First-principles data

trigonal Mn$_{2}$GeO$_{6}$ in P$\bar{3}$1m, trigonal by Boltzmann equation in the hybrid HSE06 (remark: without scattering by spins) -> max/min LTC anisotropy at room temperature (DFT-HSE06 + BTE) 1.07, smallest principal value of the HSE06 BTE lattice thermal conductivity tensor at room temperature 27.36 W/(m·K), κ$_{l}$,avg (HSE06, T = 300 K) 27.96 W/(m·K)
spinel MgCr$_{2}$S$_{4}$ by r2SCANh -> formation energy -1.3 eV/atom